Simulation summary

Calculations on Te segregated at the Σ5 (210)[001] symmetric tilt grain boundary in fcc Cu (substituting on the most compressed Cu site, one solute atom per 0.86 nm²) with r2SCAN (remark: this method missed its lab check) yield a segregation energy relative to a substitutional site in bulk Cu (negative = favorable segregation) of 0.00 eV.